We ran optB88-vdW//rev-vdW-DF2 on the reaction Ir(MeCp)(cod)* → Ir(cod)* + (MeCp)* on Ir(211) precovered with 5.5 H per nm² (1.82 nm² cell, cod: 1,5-cyclooctadiene) (remark: the same calculation in rev-vdW-DF2 missed its lab check on clean surfaces' barriers; it binds differently on the clean surface) and found that its energy of the transition state less that on the clean surface, both relative to the gas is 0.87 eV.
When the reaction NiCp2* → Ni(cyclo[CCHCHCHCH])(Cp)* + H* on Ni/Si-terminated NiSi(111) precovered with 7.8 Ni per nm² (1.54 nm² cell) is calculated with r2SCAN+rVV10//rev-vdW-DF2 (remark: the same calculation in rev-vdW-DF2 missed its lab check on clean surfaces' barriers; the barrier may be far too high, as the path may not begin at the reactant's lowest pose; it binds differently on the clean surface), the energy of the transition state less that on the clean surface, both relative to the gas is -1.13 eV.
We ran RPBE//rev-vdW-DF2 on SiH3CH3* scission to SiH2CH3* + H* on Si-terminated PtSi (011) (axis convention b < a < c) precovered by 5.1 F nm⁻² (1.58 nm² cell) (remark: it binds differently on the clean surface) and found that its energy of the transition state less that on the clean surface, both relative to the gas is 0.23 eV.
When the reaction SiH3CH3* → CH3* + SiH3* on Si-terminated Mo3Si(110) precovered with 8.9 Cl per nm² (1.35 nm² cell) is calculated with r2SCAN+rVV10//rev-vdW-DF2 (remark: the same calculation in rev-vdW-DF2 missed its lab check on clean surfaces' barriers; the layer rearranges into a higher form than its reference, and a lower one may exist; it binds differently on the clean surface), the energy of the transition state less that on the clean surface, both relative to the gas is 3.38 eV.
When RuF5* dissociating into RuF4* and F* on Ru/Si-terminated RuSi (CsCl type) (110) precovered with 16.5 Ru per square nanometre (0.97 nm² cell) is calculated with optB88-vdW//rev-vdW-DF2 (remark: the same calculation in rev-vdW-DF2 missed its lab check on clean surfaces' barriers; the clean surface's value is doubtful), the energy of the transition state less that on the clean surface, both relative to the gas is -1.25 eV.
We ran rev-vdW-DF2 on the reaction H2O* → OH* + H* on Ru(10-15) precovered with 1.8 (Cp) per nm² (1.69 nm² cell) (remark: this method missed its lab check on clean surfaces' barriers; the clean surface's cell may differ in width) and found that its energy of the transition state less that on the clean surface, both relative to the gas is 0.27 eV.
We ran RPBE//rev-vdW-DF2 on the reaction AlH3(N(CH3)3)* → AlH2(N(CH3)3)* + H* on Mo(110) precovered with 2.3 (Cp) per nm² (1.75 nm² cell) (remark: the clean surface's cell may differ in width) and found that its energy of the transition state less that on the clean surface, both relative to the gas is 0.88 eV.
We ran r2SCAN+rVV10//rev-vdW-DF2 on the elementary step HCOOH* → HCOO* + H* on the Rh(111) surface precovered by 2.5 Me-amd nm⁻² (1.57 nm² cell, Me-amd: N,N'-dimethylacetamidinate) (remark: the same calculation in rev-vdW-DF2 missed its lab check on clean surfaces' barriers; the slab's lower magnetic state isn't used; the clean surface's value is doubtful; the clean surface's cell may differ in width) and found that its energy of the transition state less that on the clean surface, both relative to the gas is -0.12 eV.
When the reaction SiHCl3* → SiCl3* + H* on Si-terminated tetragonal WSi2(112) precovered with 8.0 Cl per nm² (1.24 nm² cell) is calculated with RPBE//rev-vdW-DF2 (remark: the surface itself rearranges; counts from the reactant's rearranged layer; the top may be too high, as its layer is in a higher form than the reactant's; may include a further rebuilding of the surface; it binds differently on the clean surface), the energy of the transition state less that on the clean surface, both relative to the gas is 3.55 eV.
When the reaction Ni(CO)* → Ni* + CO* on Si-terminated NiSi2(111) precovered with 15.6 Ni per nm² (1.15 nm² cell) is calculated with r2SCAN+rVV10//rev-vdW-DF2 (remark: the same calculation in rev-vdW-DF2 missed its lab check on clean surfaces' barriers; the clean surface's value is doubtful), the energy of the transition state less that on the clean surface, both relative to the gas is -0.09 eV.
We ran RPBE//rev-vdW-DF2 on the reaction Ni(CH2CHCH2)(Cp)* → Ni(CH2CHCH2)* + (Cp)* on Al/Ni-terminated NiAl(110) precovered with 12.8 Al per nm² (0.94 nm² cell) (remark: the barrier may be far too high, as the path may not begin at the reactant's lowest pose; the saddle has no imaginary mode on a rigid slab; DFT didn't follow the whole path; it binds differently on the clean surface; the clean surface's value is doubtful) and found that its energy of the transition state less that on the clean surface, both relative to the gas is -1.66 eV.
We ran rev-vdW-DF2 on the reaction AlH3(N(CH3)3)* → AlH2(N(CH3)3)* + H* on Al-terminated θ-CuAl2(001) precovered with 0.5 iPr-amd per nm² (1.83 nm² cell, iPr-amd: N,N'-diisopropylacetamidinate) (remark: this method missed its lab check on clean surfaces' barriers; the clean surface's cell may differ in width) and found that its energy of the transition state less that on the clean surface, both relative to the gas is 0.09 eV.
When the reaction SiH3N(CH3)2* → SiH2N(CH3)2* + H* on Si-terminated IrSi(011) (axes b < a < c) precovered with 3.8 PF3 per nm² (1.57 nm² cell) is calculated with optB88-vdW//rev-vdW-DF2 (remark: the same calculation in rev-vdW-DF2 missed its lab check on clean surfaces' barriers; the layer rearranges into a higher form than its reference, and a lower one may exist; the clean surface's value is doubtful), the energy of the transition state less that on the clean surface, both relative to the gas is 0.94 eV.
We ran rev-vdW-DF2 on the surface reaction SiH3CH3(a) → CH3(a) + SiH3(a) on Si-terminated NbSi2(10-12) with F preadsorbed at 16.3 atoms nm⁻² (1.53 nm² cell) (remark: this method missed its lab check on clean surfaces' barriers; the layer has a lower arrangement that the search missed; the surface itself rearranges; the layer rearranges into a higher form than its reference, and a lower one may exist; may include a further rebuilding of the surface; a lower path, on which other bonds change too, may exist; the clean surface was searched harder than the layer; it binds differently on the clean surface) and found that its energy of the transition state less that on the clean surface, both relative to the gas is 3.92 eV.
When the reaction SiH2Cl2* → SiH2Cl* + Cl* on Si-terminated CoSi2(111) precovered with 3.4 (EtCp) per nm² (1.49 nm² cell) is calculated with optB88-vdW//rev-vdW-DF2 (remark: the same calculation in rev-vdW-DF2 missed its lab check on clean surfaces' barriers; the layer has a lower arrangement that the search missed; the clean surface was searched harder than the layer; only an estimate, as no saddle converged; the clean surface's cell may differ in width), the energy of the transition state less that on the clean surface, both relative to the gas is 1.23 eV.
We ran RPBE//rev-vdW-DF2 on chlorine transfer to the surface (Ti(CH3)Cl3* → Ti(CH3)Cl2* + Cl*) on Si-terminated C54-TiSi2(111) with an initial I adatom density of 5.9 nm⁻² (1.36 nm² cell) (remark: the layer has a lower arrangement that the search missed; it binds differently on the clean surface) and found that its energy of the transition state less that on the clean surface, both relative to the gas is 0.13 eV.
We ran r2SCAN+rVV10//rev-vdW-DF2 on the elementary step SiHCl3* → SiHCl2* + Cl* on the Si-terminated (10-12) surface of TaSi2 at a preadsorbed Si coverage of 11.8 nm⁻² (1.53 nm² cell) (remark: the same calculation in rev-vdW-DF2 missed its lab check on clean surfaces' barriers; the clean surface's value is doubtful) and found that its energy of the transition state less that on the clean surface, both relative to the gas is 0.06 eV.
We ran optB88-vdW//rev-vdW-DF2 on the reaction CoH(PF3)4* → CoH(PF3)3* + PF3* on Co/Si-terminated CoSi(100) precovered with 6.4 Cl per nm² (1.56 nm² cell) (remark: the same calculation in rev-vdW-DF2 missed its lab check on clean surfaces' barriers; the clean surface's value is doubtful) and found that its energy of the transition state less that on the clean surface, both relative to the gas is 0.94 eV.
When the surface reaction Al(CH3)3(a) → Al(CH3)2(a) + CH3(a) on Al-terminated RuAl(100) with F preadsorbed at 13.0 atoms nm⁻² (1.07 nm² cell) is calculated with RPBE//rev-vdW-DF2 (remark: the surface itself rearranges; the layer rearranges into a higher form than its reference, and a lower one may exist; an earlier saddle may be higher; it binds differently on the clean surface), the energy of the transition state less that on the clean surface, both relative to the gas is 0.01 eV.
When the reaction AlH(CH3)2* → Al(CH3)2* + H* on Al-terminated γ-TiAl(110) precovered with 17.5 F per nm² (1.37 nm² cell) is calculated with r2SCAN+rVV10//rev-vdW-DF2 (remark: the same calculation in rev-vdW-DF2 missed its lab check on clean surfaces' barriers; the layer has a lower arrangement that the search missed; the barrier may be too high, as the path starts above the reactants' lowest state; the surface itself rearranges; the layer rearranges into a higher form than its reference, and a lower one may exist; the search may have missed a lower arrangement of the layer; may include a further rebuilding of the surface; the slab's lower magnetic state isn't used; it binds differently on the clean surface), the energy of the transition state less that on the clean surface, both relative to the gas is 1.64 eV.
When the surface reaction AlI3_ad → AlI2_ad + I_ad on Al-terminated Al3Ti(110) in the presence of 15.0 coadsorbed F per nm² (1.4 nm² cell) is calculated with rev-vdW-DF2 (remark: this method missed its lab check on clean surfaces' barriers; the layer has a lower arrangement that the search missed; the surface itself rearranges; the layer rearranges into a higher form than its reference, and a lower one may exist; may include a further rebuilding of the surface; only an estimate, as no saddle converged; it binds differently on the clean surface), the energy of the transition state less that on the clean surface, both relative to the gas is 2.59 eV.